Y3MnAl3Ge2 in P-62m, #189 was studied in PBEsol, where its D_calc equals 5.308 g cm⁻³, its mean nearest-neighbour distance equals 2.712 angstrom, its a-axis lattice constant equals 6.890 angstrom, its cell length c equals 4.170 angstrom and its mean nearest-neighbour (NN) distance of germanium for a coordination number of 9 equals 2.871 angstrom.
ordered Hf0.5Zr0.5Ta0.75Nb0.25Sn in C2, #5 was studied in r2SCAN, where its D_calc equals 10.87 g cm⁻³, its mean nearest-neighbour distance equals 2.893 angstrom, its a-axis lattice constant equals 5.733 angstrom, its lattice parameter b equals 15.32 angstrom, its cell length c equals 5.738 angstrom and its angle β between the conventional lattice vectors a and c equals 90.29 degrees.
Within PBEsol, Pu2RuOsB8 in Amm2, #38 (remark: not the ground state) is found to have a D_calc of 12.03 g cm⁻³, a mean nearest-neighbour distance of 1.981 angstrom, an a-axis lattice constant of 3.480 angstrom, a lattice parameter b of 9.378 angstrom, a cell length c of 7.322 angstrom and a mean nearest-neighbour (NN) distance of osmium for a coordination number of 10 of 2.317 angstrom.
Within r2SCAN, Ag3Br4Cl in Cm, #8 is found to have a D_calc of 5.168 g cm⁻³, a mean nearest-neighbour distance of 2.570 angstrom, an a-axis lattice constant of 11.58 angstrom, a lattice parameter b of 6.374 angstrom, a cell length c of 8.260 angstrom and an angle β between the conventional lattice vectors a and c of 134.3 degrees.
Ga3Al2AsP3Sb in C2 was studied in HSE06, where its D_calc equals 4.082 g cm⁻³, its mean nearest-neighbour distance equals 2.415 angstrom, its a-axis lattice constant equals 5.643 angstrom, its lattice parameter b equals 28.25 angstrom, its cell length c equals 5.643 angstrom and its angle β between the conventional lattice vectors a and c equals 90.03 degrees.
Within HSE06, K2SrZn2Se2S2 in Cm, #8 is found to have a D_calc of 3.472 g cm⁻³, a mean nearest-neighbour distance of 2.669 angstrom, an a-axis lattice constant of 16.10 angstrom, a lattice parameter b of 4.121 angstrom, a cell length c of 8.190 angstrom and an angle β between the conventional lattice vectors a and c of 114.1 degrees.
Within r2SCAN, Ag4Sb3AsSe4 in Pm, #6 is found to have a D_calc of 5.765 g cm⁻³, a mean nearest-neighbour distance of 2.558 angstrom, an a-axis lattice constant of 6.302 angstrom, a lattice parameter b of 4.274 angstrom, a cell length c of 12.70 angstrom and an angle β between the conventional lattice vectors a and c of 90.26 degrees.
SnPtS4 in C2/m, #12 was studied in rev-vdW-DF2, where its D_calc equals 5.852 g cm⁻³, its mean nearest-neighbour distance equals 2.435 angstrom and its mean nearest-neighbour (NN) distance of sulfur for a coordination number of 3 equals 2.497 angstrom.
Within HSE06, KNaTlPO4 in I-4, #82 is found to have a D_calc of 4.615 g cm⁻³, a mean nearest-neighbour distance of 1.967 angstrom, an a-axis lattice constant of 5.929 angstrom, a cell length c of 7.399 angstrom, a mean nearest-neighbour (NN) distance of sodium for a coordination number of 4 of 2.264 angstrom and a mean nearest-neighbour (NN) distance of potassium for a coordination number of 4 of 2.661 angstrom.
Within HSE06, Zn6TeS5 in P31m, #157 is found to have a D_calc of 4.421 g cm⁻³, a mean nearest-neighbour distance of 2.374 angstrom, an a-axis lattice constant of 6.781 angstrom, a cell length c of 6.414 angstrom, a mean nearest-neighbour (NN) distance of tellurium for a coordination number of 4 of 2.612 angstrom and a mean nearest-neighbour (NN) distance of sulfur for a coordination number of 4 of 2.363 angstrom.
Rb2NaYCl6 in Fm-3m, #225 was studied in PBEsol, where its D_calc equals 2.792 g cm⁻³, its mean nearest-neighbour distance equals 2.832 angstrom, its a-axis lattice constant equals 10.56 angstrom and its mean nearest-neighbour (NN) distance of rubidium for a coordination number of 12 equals 3.735 angstrom.
Nb2TiVS2O6 in Amm2, #38 was studied in r2SCAN, where its D_calc equals 4.797 g cm⁻³, its mean nearest-neighbour distance equals 2.044 angstrom, its a-axis lattice constant equals 6.111 angstrom, its lattice parameter b equals 6.495 angstrom, its cell length c equals 7.756 angstrom and its mean nearest-neighbour (NN) distance of oxygen for a coordination number of 3 equals 2.032 angstrom.
Within r2SCAN, Ba4TiSn3S12 in I4mm, #107 is found to have a D_calc of 4.120 g cm⁻³, a mean nearest-neighbour distance of 2.557 angstrom, an a-axis lattice constant of 9.501 angstrom, a cell length c of 11.95 angstrom, a mean nearest-neighbour (NN) distance of titanium for a coordination number of 6 of 2.588 angstrom and a mean nearest-neighbour (NN) distance of tin for a coordination number of 6 of 2.698 angstrom.
Within r2SCAN, La6Pt4NiAuIn6 in P-62m, #189 is found to have a D_calc of 9.866 g cm⁻³, a mean nearest-neighbour distance of 2.924 angstrom, an a-axis lattice constant of 7.720 angstrom, a cell length c of 8.342 angstrom, a mean nearest-neighbour (NN) distance of nickel for a coordination number of 6 of 2.726 angstrom and a mean nearest-neighbour (NN) distance of gold for a coordination number of 6 of 2.872 angstrom.
NbV5Fe2 in I4/mmm, #139 was studied in PBEsol, where its D_calc equals 7.573 g cm⁻³, its mean nearest-neighbour distance equals 2.538 angstrom, its a-axis lattice constant equals 5.862 angstrom, its cell length c equals 5.862 angstrom, its mean nearest-neighbour (NN) distance of niobium for a coordination number of 8 equals 2.538 angstrom and its mean nearest-neighbour (NN) distance of vanadium for a coordination number of 8 equals 2.538 angstrom.
Fe2Co3Ni3B4 in Amm2 was studied in PBEsol, where its D_calc equals 8.256 g cm⁻³, its mean nearest-neighbour distance equals 2.087 angstrom, its a-axis lattice constant equals 7.022 angstrom, its lattice parameter b equals 4.179 angstrom, its cell length c equals 6.961 angstrom and its mean nearest-neighbour (NN) distance of cobalt for a coordination number of 15 equals 2.442 angstrom.
ordered K0.25Na1.75O in Imm2, #44 was studied in HSE06, where its D_calc equals 2.089 g cm⁻³, its mean nearest-neighbour distance equals 2.300 angstrom, its a-axis lattice constant equals 7.315 angstrom, its lattice parameter b equals 7.399 angstrom, its cell length c equals 7.754 angstrom and its mean nearest-neighbour (NN) distance of potassium for a coordination number of 3 equals 2.547 angstrom.
Within r2SCAN, Co4Ni3Pt3 in Cmmm is found to have a D_calc of 13.52 g cm⁻³, a mean nearest-neighbour distance of 2.551 angstrom, an a-axis lattice constant of 3.667 angstrom, a lattice parameter b of 18.67 angstrom, a cell length c of 3.578 angstrom and a mean nearest-neighbour (NN) distance of platinum for a coordination number of 12 of 2.599 angstrom.
Sn6SiGe3 in R3m was studied in r2SCAN, where its D_calc equals 5.348 g cm⁻³, its mean nearest-neighbour distance equals 2.618 angstrom, its a-axis lattice constant equals 4.388 angstrom, its cell length c equals 53.53 angstrom, its mean nearest-neighbour (NN) distance of germanium for a coordination number of 4 equals 2.646 angstrom and its mean nearest-neighbour (NN) distance of silicon for a coordination number of 4 equals 2.593 angstrom.
Within r2SCAN, Ti2TaMoC3 in P-1, #2 is found to have a D_calc of 8.248 g cm⁻³, a mean nearest-neighbour distance of 2.106 angstrom, an a-axis lattice constant of 5.327 angstrom, a lattice parameter b of 6.151 angstrom, a cell length c of 6.155 angstrom and a mean nearest-neighbour (NN) distance of tantalum for a coordination number of 5 of 2.180 angstrom.
Within r2SCAN, VFe8 in I4/mmm, #139 (remark: doubtful) is found to have a D_calc of 7.800 g cm⁻³, a mean nearest-neighbour distance of 2.468 angstrom, an a-axis lattice constant of 8.525 angstrom, a cell length c of 2.916 angstrom and a mean nearest-neighbour (NN) distance of iron for a coordination number of 8 of 2.481 angstrom.
TaTi5In2 in I4/mmm, #139 was studied in r2SCAN, where its D_calc equals 7.414 g cm⁻³, its mean nearest-neighbour distance equals 2.834 angstrom, its a-axis lattice constant equals 4.709 angstrom, its cell length c equals 13.13 angstrom, its mean nearest-neighbour (NN) distance of titanium for a coordination number of 8 equals 2.857 angstrom and its mean nearest-neighbour (NN) distance of tantalum for a coordination number of 8 equals 2.798 angstrom.
Zn2SnGeW2O12 in P-3 was studied in PBEsol, where its D_calc equals 7.626 g cm⁻³, its mean nearest-neighbour distance equals 1.933 angstrom, its a-axis lattice constant equals 5.006 angstrom, its cell length c equals 8.848 angstrom, its mean nearest-neighbour (NN) distance of tin for a coordination number of 6 equals 2.077 angstrom and its mean nearest-neighbour (NN) distance of germanium for a coordination number of 6 equals 1.910 angstrom.
Hf5TiSi6 in C2 was studied in r2SCAN, where its D_calc equals 9.265 g cm⁻³, its mean nearest-neighbour distance equals 2.536 angstrom, its a-axis lattice constant equals 8.267 angstrom, its lattice parameter b equals 9.733 angstrom, its cell length c equals 5.221 angstrom and its angle β between the conventional lattice vectors a and c equals 108.9 degrees.